Simulation summary

Crystal  Space group  System  Functional  Remark  Formation energy relative to that of C's most stable site (extreme Ni-rich limit, where a native defect costs no energy) [eV]  Formation energy relative to that of C's most stable site (extreme Si-rich limit, where a native defect costs no energy) [eV]  Formation energy relative to that of C's most stable site (chemical potentials midway between their two extremes) [eV]
orthorhombic Ni2Si  #62  V_Ni-C_i associate, 4c-site Ni vacancy, first neighbor Si at 2.32 Å  RPBE  not checked against measurements  1.64  0.03  0.38